Calculated properties

| compound | symmetry | case | method | remark | result |
|---|---|---|---|---|---|
| Mg3BN3 | P63/m | - | PET-OMAD-S (machine-learned potential) | - | formation energy from the elements -0.96 eV per atom |
| Ba2TaSnO6 | P4/mmm | - | HSE06 | without LO-TO splitting | maximum zone-center phonon frequency (no LO-TO splitting) 641 cm-1 |
| monoclinic Al₃Ga₂S₈ | C2/m, no. 12 | - | PBEsol | - | B_0 80 GPa |
| NiSi2P3 | Imm2 | +1% uniaxial strain along [100] | PBEsol | - | mean density of states in a window of roughly ±0.2 eV centred on E_F 0.245 states/eV per atom; E_strain 0.771 meV atom⁻¹; uniaxial stress σ (positive in tension) 1.291 GPa |
| orthorhombic SOF₂ | Pca2₁, no. 29 | - | r2SCAN+D3(BJ) | doubtful: two programs disagree under rVV10 | a 5.525 Å |
| L10 PtZn | P4/mmm, no. 123 | - | MACE-MPA-0 (machine-learned potential) | - | highest phonon frequency at q = 0 for the cell used in the calculation 175.8 cm-1 |
| cubic K₃TeO₄Cl | P4̄3m, no. 215 | - | PBEsol | doubtful | direction-averaged hole mass m_h (harmonic mean) 7.367 m₀ |
| δ-Ni₂Al₃ | P3̄m1, no. 164 | -3% uniaxial strain along [11-20] | MEAM (force field) | - | lowest ω_opt(Γ) (< 0 if imaginary) 201.8 cm-1 |
| hexagonal AlHfTi₆ | P6̄m2, no. 187 | - | rev-vdW-DF2 | - | formation energy from the elements -0.07 eV per atom |
| tetragonal InZn₂SrSi | I4mm, no. 107 | - | OFR2 | doubtful: it includes the strain energy of another functional's geometry | formation energy from the elements -0.32 eV per atom |
| Ge5C3 | Cm | +2% biaxial strain in the (001) plane, other dimensions held | PBEsol | - | calculated band gap E_g 0.00 eV |
| ZrHfSn | P4/nmm | - | r²SCAN | - | formation energy from the elements -0.46 eV per atom |
| hexagonal CuCaSb | P6₃/mmc, no. 194 | on the lattice of CaCuAs | PBEsol | without LO-TO splitting | maximum zone-center phonon frequency (no LO-TO splitting) 297 cm-1 |
| trigonal Ga₂ZnGeO₆ | P3̄m1, no. 164 | - | r2SCAN+D3(BJ) | - | formation energy from the elements -1.78 eV per atom |
| tetragonal GaIr₂Sr₂Ge | P4mm, no. 99 | - | r²SCAN | - | ρλ along the c-axis 22.14 10⁻¹⁶ Ω m² |
| orthorhombic Sc₄Sb₃S | Cmmm, no. 65 | on the lattice of Sc4As3S | HSE06 | - | mean density of states in a window of roughly ±0.2 eV centred on E_F 0.239 states/eV per atom |
| tetragonal In₂Se₅ | I4/m, no. 87 | - | r²SCAN | - | direction-averaged hole mass m_h (harmonic mean) 0.699 m₀; Hill-averaged shear modulus G_H 17.19 GPa; Hill Young's modulus E_H 41.12 GPa; elastic modulus C11 48.14 GPa; elastic modulus C12 -2.92 GPa |
| tetragonal AuNiPt₄ | P4/mmm, no. 123 | - | r²SCAN | doubtful; without LO-TO splitting | maximum zone-center phonon frequency (no LO-TO splitting) 241 cm-1 |
| rhombohedral Zn₂Hg₂CdS₅ | R3m, no. 160 | - | PBEsol | - | volume 22.6 A^3/atom |
| tetragonal Pd₅ZnV₂ | I4/mmm, no. 139 | - | r²SCAN | - | lowest ω_opt(Γ) (< 0 if imaginary) 70.56 cm-1 |
| orthorhombic Al₂InP₂As | Imm2, no. 44 | - | PBEsol | - | formation energy from the elements -0.41 eV per atom |
| rhombohedral SnSrS₃ | R3̄c, no. 167 | - | HSE06 | - | ρ 4.197 g/cm3; average nearest-neighbor distance 2.624 Å; a 7.136 Å; unit-cell parameter c 16.28 Å; average Sr-site bond length (3 nearest neighbors) 2.916 Å |
| rhombohedral Ca₃BaSi₈ | R32, no. 155 | - | PBEsol | - | lowest ω_opt(Γ) (< 0 if imaginary) 68.40 cm-1 |
| orthorhombic NiPtCo | Imm2, no. 44 | - | PBEsol | - | lowest ω_opt(Γ) (< 0 if imaginary) 148.5 cm-1 |